DFT results

According to r2SCAN+rVV10, Mn1 O6 Pd2 (P$\bar{3}$1m) (at 300 K) has a median mean free path Λ of thermal energy carriers of 150 nm, a median group speed of heat-conducting phonon modes of 4.3 km s⁻¹ and a median relaxation time τ of the heat carriers of 26 ps.
At the r2SCAN+U level, Fe1 Ga1 Ir1 O6 (P$\bar{3}$1c) (at 600 K) shows a median mean free path Λ of thermal energy carriers of 14 nm, a median group speed of heat-conducting phonon modes of 3.1 km s⁻¹ and a median relaxation time τ of the heat carriers of 3.9 ps.